First-principles data

crystal; space group; system; method; result
TiAu4; I4/m; Ti 2p core level, reference: titanium, in space group 194; DFT-r2SCAN; "BE shift 0.26 eV; screening contribution to ΔE_B -0.98 eV"
CoPt3; Pm-3m, No. 221; 2p core orbital of cobalt, reference: CoTe2, in space group 164; DFT-r2SCAN; "BE shift 0.34 eV; initial-state contribution to the binding energy shift 0.83 eV"